First-principles data

According to DFT-HSE06, Cs3Na2SnP3 (space group Cmce) has a computed minimum vertical gap between the valence and conduction bands of 1.95 eV and a computed electronic band gap Eg with SOC included of 1.94 eV.